First-principles data

formula & symmetry & case & functional & remark & result \\
\hline
trigonal diniobium nitride & No. 162 & vacancy-assisted Ge migration, substitutional on the Nb site, paired with V_Nb & r²SCAN & - & Bader charge on Ge at the saddle point -0.41 e; m_Ge at the TS 0 μB; transition-state relaxation volume 0.4 Å^3; nearest germanium-nitrogen distance at the transition state 2.12 Å; nearest germanium-niobium distance at the transition state 2.56 Å \\
IrAl & Pm-3m & Ge on Al's site & r²SCAN & - & QTAIM atomic charge q(Ge) 0.71 e; Ge site moment, m(Ge) 0 μB; defect relaxation volume 2.0 Å^3; d$_{min}$(Ge-Ir) 2.58 Å; d$_{min}$(Ge-Al) 3.03 Å \\
added germanium atom in amorphous silicon oxycarbide with 9% C and no H & - & q = 0, mean over supercells & r²SCAN & the glass is a bond-switching model & Bader charge of Ge at the migration saddle point 0.68 e; total magnetization at the diffusion saddle point 0.0 μB; minimum Ge–neighbour separation at the saddle point of the migration path 1.96 Å; saddle-point strain energy of the amorphous network during migration 4.01 eV \\
bare Ge(100), with buckled dimers (p(2×2)) & - & surface Ge atom (bonded to 3 Ge, and to N of the adsorbate; 0.5 Å below the adsorbate-free surface's top heavy atom) beside the adsorbed product of the step NH3 → NH2* + H* (NH3 dissociates at a bond to H), coverage 0.78 per nm² & r2SCAN on r2SCAN+rVV10 geometries & the product may have lower forms & atoms-in-molecules (AIM) charge on Ge in the ground state 0.57 e; net Bader charge of the core-ionized germanium atom, core-hole charge included 0.32 e \\
orthorhombic iridium monosilicide & No. 62 & vacancy-assisted Ge migration, Si sublattice, paired with V_Si, lattice parameters b < a < c & r²SCAN & - & Q$_{Bader}$(Ge), lowest-energy state 0.54 e; Ge magnetic moment in the lowest-energy configuration 0 μB; relaxation volume Ω$_{rel}$ of the lowest-energy state -2.2 Å^3; shortest Ge-Ir distance in the lowest-energy state 2.48 Å; shortest Ge-Si distance in the lowest-energy state 2.67 Å \\
TiSi2 & Fddd & added Ge atom, having taken the site of one Si, which it pushed off & r²SCAN & - & QTAIM atomic charge q(Ge) -0.62 e; Ge site moment, m(Ge) 0 μB; defect relaxation volume 20.3 Å^3; d$_{min}$(Ge-Si) 2.55 Å; d$_{min}$(Ge-Ti) 2.58 Å \\
hexagonal molybdenum monocarbide & No. 187 & added Ge atom, kick-out configuration on an C site & r²SCAN & - & QTAIM atomic charge q(Ge) -0.04 e; Ge site moment, m(Ge) 0 μB; defect relaxation volume 16.0 Å^3; d$_{min}$(Ge-C) 2.01 Å; d$_{min}$(Ge-Mo) 2.27 Å \\
(100)-oriented Si$_{0.5}$Ge$_{0.5}$ with a bare surface (tilted dimers, p(2×2) superstructure) & - & surface Ge atom (bonded to 3 Si, and to Si of the adsorbate; 0.5 Å below the adsorbate-free surface's top heavy atom) beside reacted SiCl4 (split into Cl3Si (on Ge) and Cl (on Si)), θ = 0.82 nm⁻² & r2SCAN on r2SCAN+rVV10 geometries & one random arrangement of the alloy; other products may be lower & atoms-in-molecules (AIM) charge on Ge in the ground state -0.31 e; net Bader charge of the core-ionized germanium atom, core-hole charge included -1.11 e \\
rutile GeO2 & P42/mnm & vacancy of O next to interstitial H, charge +1 & r²SCAN & the H fills the vacancy & average net Bader charge of 2 germanium atoms at a distance of 1.9 Å from the defect centre 2.46 e; Bader charge of one Ge atom 2.2 Å from the defect center 2.50 e; Bader charge of one O atom 2.4 Å from the defect center -1.27 e; average net Bader charge of 4 oxygen atoms at a distance of 2.6 Å from the defect centre -1.28 e; average net Bader charge of 4 oxygen atoms at a distance of 2.7 Å from the defect centre -1.28 e; average net Bader charge of 2 oxygen atoms at a distance of 2.9 Å from the defect centre -1.28 e \\
hexagonal palladium silicide & No. 189 & Ge-on-Pd substitution (Ge$_{Pd}$), lowest-energy inequivalent site & r²SCAN & - & QTAIM atomic charge q(Ge) 0.30 e; Ge site moment, m(Ge) 0 μB; defect relaxation volume 4.4 Å^3; d$_{min}$(Ge-Pd) 2.71 Å; d$_{min}$(Ge-Si) 2.73 Å \\